First-principles data

* pyrochlore terbium titanate: r2SCAN meta-GGA modulus of rigidity 112 GPa, Young's modulus E 284 GPa
* MnFeGa [Pnma]: r2SCAN meta-GGA modulus of rigidity 70 GPa, Young's modulus E 178 GPa